Crystal	Symmetry	measured	Theory	Remark	Magnetic moment [μB/atom]
NiAs2O6	P-31m	-	GGA-PBE	-	0.00
V2O5	I2_13	-	GGA-PBE	-	0.00
ReO3-type CaZrF6	-	-	PBE0	-	0.00
Fe(SO4)F2	P4/n	-	r2SCAN+U	-	0.00
Bi2FeTe4	R-3m	-	r2SCAN+rVV10	-	0.00
CrAlGe	Fdd2	CrAlGe (TiSi2 type, Fddd): saturation moment per atom 0.137 μB (5 K, spontaneous moment)	GGA-PBE	-	0.32
NaBa2ReO6	Fm-3m	-	r²SCAN	-	0.00
Cu3Rh4O8	R-3m	-	r²SCAN	the magnetic order is undecided	0.07